Computed values

Formula & Symmetry & Case & Theory & Bader charge on Pb [e] & Shortest lead-iridium distance [Å] & Signed perpendicular distance Δz of Pb above the outermost atom of the host [Å] \\
\hline
cubic Ir & Fm3̄m & cleavage along a (111) plane doped with Pb at Ir sites, 1 Pb per 4 primitive in-plane unit cells (planar density 3.91 × 10¹⁴ cm⁻²), electrically neutral cell, cleaved between layers initially 2.22 Å apart, Pb on the relaxed fracture surface & DFT (r2SCAN) & 0.63 & 2.917 & 1.06 \\